First-principles data

Compound & Space group & Theory & Theoretical smallest direct gap [eV] \\
\hline
Sr2InO3H & I4mm & r2SCAN+D3(BJ) & 3.830 \\